Calculated properties

Crystal; Symmetry; Case; Method; 50th-percentile optical transition energy [eV]
CdMgSe2; Amm2; +0.5% biaxial strain in the (100) plane; HSE06+BSE; 5.148